Within r2SCAN ΔSCF on r2SCAN+rVV10 geometries, a Si atom (in C4H13NSi2; bonded to N and C, and to 3 Rh of the surface) of reacted SiMe3(NHSiMe3) (split into C4H13NSi2 (on Rh) and 2 × CH3 (on Rh)) on pristine Rh(111) (adsorbed at an areal density of 1.01/nm²) (remark: its lab check passed, but had no case like this; other products may be lower) is found to have a Si 2p3/2 binding energy (referenced to the Fermi level, calibrated to one measured line) of 100.02 eV.

Within DLPNO-CCSD(T)/CBS//B3LYP-D4 plus ωB97M-V/SMD solvation, the aqueous cleavage of the Si-N bond of Si(NH2)2(OH)-NHSiH3 (a cluster model of silicon nitride) by F⁻ (3 further explicit waters, etchant at 1 mol/L, associative path) (remark: this method missed its lab check) is found to have a free energy of the pre-reaction complex with respect to the isolated reactants at 25 °C of 32.5 kJ mol⁻¹, a Gibbs free energy of the first transition state (Si-F bond formation) relative to the separated reactants at 25 °C of 56.2 kJ mol⁻¹, a G(first intermediate, adduct) − G(separated reactants) at 25 °C of 37.7 kJ mol⁻¹, a G_rel of the 2nd TS (H transfer, 25 °C, reference: reactants at infinite separation) of 75.2 kJ mol⁻¹, a free energy of intermediate 2 (an adduct) with respect to the isolated reactants at 25 °C of 67.3 kJ mol⁻¹ and a ΔG(TS3, Si–N cleavage + H transfer) vs. separated reactants at 25 °C of 73.2 kJ mol⁻¹.